Sc$_4$FeRh$_3$ (#139)
functional: DFT (PBEsol)
lowest zone-centre optic mode frequency (negative when imaginary): 141.6 cm-1

TaNbW2C3 (R3m), neutral Ta vacancy, 28-atom cell, from the pure elements
functional: PET-MAD-S 1.6 (machine-learned potential)
formation energy: 3.1 eV

Zr$_6$PdTe$_2$ (#157), neutral missing zirconium atom (11-fold site), supercell size: 27 atoms
functional: r2SCAN meta-GGA
D(E) averaged from about 0.4 eV below to about 0.4 eV above E$_F$: 0.706 states/eV per atom

RuCuZn$_2$ (#166)
functional: DFT (PBEsol)
elastic stiffness coefficient c$_{33}$: 299.3 GPa
elastic stiffness coefficient c$_{44}$: 56.45 GPa
Poisson's ratio (Voigt–Reuss–Hill average): 0.338
longitudinal wave speed c$_L$ in a polycrystal: 5.141 km s⁻¹
transverse sound velocity v$_t$ of the polycrystalline aggregate: 2.542 km s⁻¹
Debye temperature from elastic constants: 361.9 K

Ba2YO3F (P4/nmm), Sr substituting for Ba (5-fold site), 1 in 8
functional: PET-OMat-S (machine-learned potential)
substitution energy: 0.0 eV

Ti2MoAu (P4/mmm), (110) surface, 4.5 Å film
functional: DFT (PBEsol)
specific surface energy: 2.0 J/m²

strontium hexafluorogermanate (SrGeF$_6$) (#166)
functional: HSE06 hybrid DFT
calculated energy gap: 8.3 eV

CaIn$_2$Ir$_4$Ge$_4$ (#121)
functional: HSE06 hybrid DFT
calculated direct gap E$_g$,dir: 0.915 eV

trititanium aluminide (Ti$_3$Al) (#194), arsenic-on-titanium substitution, sublattice concentration 1/18
functional: HSE06 hybrid DFT
remark: doubtful: it includes the strain energy of another functional's geometry
substitution energy: -0.8 eV

ordered Mg$_{0.25}$Cd$_{0.25}$Zn$_{0.5}$Se (#156), bismuth-on-zinc substitution (site 1 of 2), sublattice concentration 1/8
functional: DFT-LDA
remark: doubtful: the moment doesn't fit the electron count, so bands are partly filled on this k-mesh
net spin magnetisation per cell: 0.667 Bohr magnetons
maximum local spin moment: 0.185 Bohr magnetons

Ag2HgI4 (I-42m), Cd substituting for Hg, 1 in 8
functional: HSE06 hybrid DFT
substitution energy: -1.0 eV

Y$_6$In$_5$Ga(010) surface (#65), 15.6 Å thick film
functional: r2SCAN meta-GGA
mean nearest-neighbour distance: 3.187 Å
film thickness (nucleus to nucleus): 13.66 Å
shortest interatomic contact: 3.136 Å

AuGa5Te8 (C2), neutral Ga vacancy (site 4 of 4), 56-atom cell
functional: r2SCAN meta-GGA
average displacement of first-nearest-neighbor atoms away from the defect site: -0.373 Å
max. displacement of host atoms: 0.949 Å

GdNiAl (P-62m), (10-10) surface, 11.8 Å film
functional: r2SCAN meta-GGA
specific surface energy: 1.5 J/m²

Ti$_2$Co$_2$Pd(101) surface (#127), 5.3 Å thick film
functional: HSE06 hybrid DFT
work function: 3.8 eV

Na$_5$AuBr$_4$ (#12)
functional: DFT (PBEsol)
formation enthalpy: -1.3 eV/atom

K$_2$CeCuAgS$_4$ (#8)
functional: TASK
calculated energy gap: 0.4 eV

TaZn$_3$(0001) surface (#194), 15.5 Å thick film
functional: DFT (PBEsol)
specific surface energy: 2.0 J/m²

GeSi2 (I41/amd), (110) surface, 12.4 Å film, hydrogen-capped
functional: DFT-LDA
valence band maximum below the vacuum level: 4.8 eV

CaScNi2Al4 (Amm2), Y substituting for Ca, 1 in 4
functional: HSE12
D(E) averaged from about 0.4 eV below to about 0.4 eV above E$_F$: 0.345 states/eV per atom

AgSeO3, neutral vacancy on the selenium sublattice (V_Se) in a sheet, calculated in a cell of 20 atoms
functional: r2SCAN meta-GGA
D(E) averaged from about 0.4 eV below to about 0.4 eV above E$_F$: 0.449 states/eV per atom

Y$_2$NiZn(110) surface (#123), 9.7 Å thick film
functional: HSE06 hybrid DFT
remark: doubtful: it includes the strain energy of another functional's geometry
specific surface energy: 1.1 J/m²

Zr$_5$InPb$_3$ (#193), mercury-on-indium substitution, sublattice concentration 1/4
functional: SOGGA
substitution energy: 0.0 eV

Cs$_3$Bi$_3$S$_3$TeSe$_2$ (#8)
functional: r2SCAN+rVV10
average electron effective mass: 0.22 mₑ